copper indium aluminum oxide Cu$_2$InAlO$_4$ [C2/m] by r²SCAN (remark: without LO-TO splitting) → highest optical phonon frequency at Γ 722 cm⁻¹
intermetallic Ta$_6$NiPt$_3$ [Amm2] by EAM (force field) (remark: without LO-TO splitting) → highest optical phonon frequency at Γ 171 cm⁻¹
CaAs2O6 [C2/m] by optPBE-vdW (remark: without LO-TO splitting) → highest optical phonon frequency at Γ 910 cm⁻¹
scandium zirconium nitride Sc$_4$ZrN$_4$ [I4/m] by SevenNet-0 (machine-learned potential) (remark: without LO-TO splitting) → highest optical phonon frequency at Γ 503 cm⁻¹
strontium platinum germanide SrPtGe$_3$ [I4mm], +3.6% uniaxial deformation along [001], cell otherwise fixed by GGA-PBEsol (remark: without LO-TO splitting) → highest optical phonon frequency at Γ 212 cm⁻¹
BSeF [Amm2], on the lattice of BSF by rVV10 (remark: without LO-TO splitting) → highest optical phonon frequency at Γ 1290 cm⁻¹
Ti4C2SbAs [P-6m2] by GGA-PBEsol (remark: without LO-TO splitting) → highest optical phonon frequency at Γ 602 cm⁻¹
barium titanium niobium oxide BaTiNb$_2$O$_8$ [P-3m1], +3% uniaxial deformation along [11-20], cell otherwise fixed by r²SCAN (remark: without LO-TO splitting) → highest optical phonon frequency at Γ 932 cm⁻¹
beryllium cadmium telluride BeCd$_4$Te$_5$ [I-4], at a pressure of 2 GPa by GGA-PBEsol (remark: without LO-TO splitting) → highest optical phonon frequency at Γ 454 cm⁻¹
silver mercury tin sulfide Ag$_2$HgSnS$_4$ [I-42m], uniaxial [001] strain of -0.5% by GGA-PBEsol (remark: without LO-TO splitting) → highest optical phonon frequency at Γ 326 cm⁻¹
ordered Si$_{0.5}$Ge$_{0.5}$O$_2$ [I-4m2] by GGA-PBEsol (remark: without LO-TO splitting) → highest optical phonon frequency at Γ 863 cm⁻¹
LaSF [P-6m2] by r²SCAN (remark: without LO-TO splitting) → highest optical phonon frequency at Γ 341 cm⁻¹
InAlPSb [R3m], on the lattice of InAlAsSb by PET-OMat-S (machine-learned potential) (remark: without LO-TO splitting) → highest optical phonon frequency at Γ 317 cm⁻¹
intermetallic Sr$_2$PtPd$_3$ [R-3m], -1.6% biaxial strain parallel to (10-10) by r²SCAN (remark: without LO-TO splitting) → highest optical phonon frequency at Γ 221 cm⁻¹
intermetallic VGa [Cmcm], +1.5% biaxial strain parallel to (001) by HSE (remark: without LO-TO splitting) → highest optical phonon frequency at Γ 318 cm⁻¹
Mo1 S2 Se6 Ti2 W1 [Pmm2] by r2SCAN+D3(BJ) (remark: without LO-TO splitting) → highest optical phonon frequency at Γ 387 cm⁻¹
Sr2Lu2Cu2Se3S3 [Cm] by r²SCAN (remark: without LO-TO splitting) → highest optical phonon frequency at Γ 287 cm⁻¹
Ag3 O4 P1 [P-3m1], +1% uniaxial deformation along [11-20], cell otherwise fixed by GGA-PBEsol (remark: without LO-TO splitting) → highest optical phonon frequency at Γ 972 cm⁻¹
intermetallic WRh [P4/mmm] by GGA-PBEsol (remark: without LO-TO splitting) → highest optical phonon frequency at Γ 187 cm⁻¹
strontium cadmium sulfide Sr$_3$CdS$_4$ [Pm-3m] by GGA-PBEsol (remark: without LO-TO splitting) → highest optical phonon frequency at Γ 243 cm⁻¹
Pt2ZrS3Se3 [P3m1], at 2 GPa by rVV10 (remark: without LO-TO splitting) → highest optical phonon frequency at Γ 312 cm⁻¹
cesium yttrium bismuth hydride CsYBiH [P3m1], at the lattice parameters of CsInBiH by PET-MAD-S 1.6 (machine-learned potential) (remark: without LO-TO splitting) → highest optical phonon frequency at Γ 1326 cm⁻¹
LaCoNiP2 [I-4m2] by HSE12 (remark: doubtful: it relaxed to a cell whose proportions differ from the given one's by over 8%; without LO-TO splitting) → highest optical phonon frequency at Γ 312 cm⁻¹
C5 Si4 Zr1 [I-4] by GGA-PBEsol (remark: without LO-TO splitting) → highest optical phonon frequency at Γ 798 cm⁻¹